Calculated properties

formula	symmetry	case	theory	result
NiIrGe2	Pmn21	(101) surface, slab: large	the study of adsorption in BEEF-vdW (on RPBE's structures)	BEEF-vdW ensemble uncertainty in the H adsorption energy 0.12 eV; BEEF-vdW ensemble uncertainty in the S adsorption energy 0.15 eV; BEEF-vdW ensemble standard deviation of E$_{ads}$(H) − E$_{ads}$(S) 0.12 eV
BPd$_{2}$	Pbcn	(110) surface	the study of adsorption in BEEF-vdW (on RPBE's structures)	BEEF-vdW ensemble uncertainty in the H adsorption energy 0.06 eV; BEEF-vdW ensemble uncertainty in the S adsorption energy 0.12 eV; BEEF-vdW ensemble standard deviation of E$_{ads}$(H) − E$_{ads}$(S) 0.09 eV
Cu$_{3}$SbTe$_{4}$	I-42m	(102) surface, slab: large	the study of adsorption in BEEF-vdW (on RPBE's structures)	BEEF-vdW ensemble uncertainty in the H adsorption energy 0.08 eV; BEEF-vdW ensemble standard deviation of the CO adsorption energy 0.11 eV; BEEF-vdW ensemble spread of the difference between the H* and CO* binding energies 0.12 eV
Pt$_{7}$Te	I4/mmm	(001) surface, slab: large	the study of adsorption in BEEF-vdW (on RPBE's structures)	BEEF-vdW ensemble uncertainty in the H adsorption energy 0.10 eV; BEEF-vdW ensemble standard deviation of the OOH adsorption energy 0.39 eV; BEEF-vdW ensemble spread of the difference between the H* and OOH* binding energies 0.43 eV
NbPSi	Pnma	(101) surface	the study of adsorption in BEEF-vdW (on RPBE's structures)	BEEF-vdW ensemble uncertainty in the H adsorption energy 0.10 eV
pyrite-type O$_{2}$Os	-	(111) surface, slab: large	the study of adsorption in BEEF-vdW (on RPBE's structures)	BEEF-vdW ensemble uncertainty in the H adsorption energy 0.12 eV; BEEF-vdW ensemble uncertainty in the S adsorption energy 0.13 eV; BEEF-vdW ensemble standard deviation of E$_{ads}$(H) − E$_{ads}$(S) 0.05 eV
MgPd$_{2}$Sb	I4/mmm	(114) surface, slab: large	the study of adsorption in BEEF-vdW (on RPBE's structures)	BEEF-vdW ensemble uncertainty in the H adsorption energy 0.08 eV; BEEF-vdW ensemble standard deviation of the CO adsorption energy 0.15 eV; BEEF-vdW ensemble spread of the difference between the H* and CO* binding energies 0.13 eV
ordered TaAlGe$_{0.5}$Si$_{0.5}$	Amm2	(001) surface, slab: large	the study of adsorption in BEEF-vdW (on RPBE's structures)	BEEF-vdW ensemble uncertainty in the H adsorption energy 0.07 eV; BEEF-vdW ensemble uncertainty in the N adsorption energy 0.21 eV; BEEF-vdW ensemble standard deviation of E$_{ads}$(H) − E$_{ads}$(N) 0.22 eV